Task: estimate the DFT (PBEsol) result for orthorhombic Cu2MgO3 [Pmmn, no. 59] (uniaxial strain ∥ [100]: +0.5%).
Answer: E_strain 0.163 meV/atom and uniaxial stress (+ tensile, − compressive) 1.349 GPa

Q: What does MACE-MPA-0 (machine-learned potential) give for rhombohedral Co3Ge2S2 [R-3m, no. 166] (+6.75% [0001]/[1-100] shear strain)?
A: The E_strain is 13.88 meV/atom and the tangential stress is 4.540 GPa.

Q: What does DFT (PBEsol) give for β-bismuth sesquioxide (+1% isotropic strain within the (001) plane)?
A: The E_strain is 0.291 meV/atom and the average of the two in-plane principal stresses (tension taken as positive) is 0.633 GPa.

Q: What does MACE-MPA-0+D3(BJ) (machine-learned potential) give for alpha-CF4 [C2/c] (+1.5% biaxial strain in the (001) plane)?
A: The E_strain is 0.063 meV/atom and the average of the two in-plane principal stresses (tension taken as positive) is -0.025 GPa.

Task: estimate the DFT (r2SCAN) result for Ag2ZnSiS4 [I-4] (-1.5% biaxial strain in the (001) plane).
Answer: E_strain 1.982 meV/atom and average of the two in-plane principal stresses (tension taken as positive) -0.998 GPa

Q: What does MACE-MPA-0 (machine-learned potential) give for triclinic Ag2AlGaSe6Zn2 [P1, no. 1] (uniaxial strain ∥ [010]: -1.5%)?
A: The E_strain is 0.917 meV/atom and the uniaxial stress (+ tensile, − compressive) is -0.775 GPa.

Task: estimate the DFT (r2SCAN) result for tetragonal O5Sc2Sr2 [P4/mmm, no. 123] (uniaxial strain ∥ [100]: -3%).
Answer: E_strain 0.906 meV/atom and uniaxial stress (+ tensile, − compressive) -0.720 GPa

Q: What does rigid-ion Morse (force field) give for A-gadolinium sesquioxide (+5.4% [11-20]/[1-100] shear strain)?
A: The E_strain is 3.156 meV/atom and the tangential stress is 1.270 GPa.